Calculated properties

crystal & symmetry & system & theory & remark & result \\
\hline
orthorhombic ordered K0.6Na0.4I & Immm & tellurium at the iodine position (next to 4 K and 2 Na), on 1 of 15 sublattice sites & GW (G₀W₀@r2SCAN) & - & calculated gap between filled and empty levels 2.611 eV \\
orthorhombic CaMn2NAs & Cmcm & neutral manganese on the calcium site, 30-atom supercell & GGA-PBEsol & - & calculated gap between filled and empty levels 0.000 eV \\
WCl3Br & Immm & - & B3PW91 & - & calculated gap between filled and empty levels 1.480 eV \\
Ba3Zn2P4 & C2/m & Ga substituting for Zn, 1 in 8 & HSE & - & calculated gap between filled and empty levels 0.000 eV \\
orthorhombic PbSnSeTe & Pmm2 & antimony at the tellurium position (next to 4 Pb and 2 Sn), on 1 of 8 sublattice sites & GGA-PBEsol & - & calculated gap between filled and empty levels 0.000 eV \\
tetragonal Ba3Hf2O7 & I4/mmm & vanadium at the hafnium position, on 1 of 4 sublattice sites & PBEsol+U & - & calculated gap between filled and empty levels 1.558 eV \\
orthorhombic In6NP5 & Pmm2 & germanium at the indium position (site 4 of 4), on 1 of 12 sublattice sites & GGA-PBEsol & - & calculated gap between filled and empty levels 0.000 eV \\
tetragonal cadmium tin arsenide & P-4m2 & neutral cadmium on the arsenic site, 32-atom supercell & HSE & - & calculated gap between filled and empty levels 0.000 eV \\
stannite CZTSe & - & tellurium at the copper position, on 1 of 8 sublattice sites & r²SCAN & - & calculated gap between filled and empty levels 0.000 eV \\
triclinic Ba2LaRuO6 & P-1 & selenium at the oxygen position (site 3 of 3), on 1 of 24 sublattice sites & LDA & not the ground state; doubtful & calculated gap between filled and empty levels 0.081 eV \\
monoclinic Mg2Zn3S4Te & Cm & neutral copper interstitial, 30-atom supercell & GGA-PBEsol & doubtful: the moment doesn't fit the electron count, so bands are partly filled on this k-mesh & calculated gap between filled and empty levels 0.000 eV \\
Ta2VO6 & P42/mnm & Co substituting for Ta, 1 in 8 & CAM-B3LYP & not the ground state & calculated gap between filled and empty levels 4.301 eV; net spin moment of the cell 12 μB; largest spin moment on one atom 2.681 μB \\
stannite Cu2CdSiTe4 & - & tin at the copper position, on 1 of 8 sublattice sites & r2SCAN+D3(BJ) & - & calculated gap between filled and empty levels 0.000 eV \\
SrLaAgSTe2 & Cmcm & Bi substituting for Te, 1 in 12 & HSEsol & - & calculated gap between filled and empty levels 0.000 eV \\
ZnMoF6 & - & 2D form & HISS & - & calculated gap between filled and empty levels 3.503 eV; largest spin moment on one atom 1.302 μB \\
In5AlP5Sb & P3m1 & neutral Al vacancy, 48-atom cell & GGA-PBEsol & doubtful: the moment doesn't fit the electron count, so bands are partly filled on this k-mesh & calculated gap between filled and empty levels 0.000 eV \\